[LAK] Re₃Fe₃Pt₂ in Amm2: net magnetization = 0.94 μ_B/atom
[DFT (r2SCAN)] Fe₄Ni in C2/m: net magnetization = 2.34 μ_B/atom [experiment: Fe0.8Ni0.2 (alloy): saturation moment per atom 2.22 μB]
[DFT-LDA] GdNi₂ in Fd3̄m: net magnetization = 0.00 μ_B/atom [experiment: saturation moment per atom 2.37 μB (cubic, low temperature, magnetization)]
[PBE+rVV10L] FeNiO₃ in R3̄: net magnetization = 0.00 μ_B/atom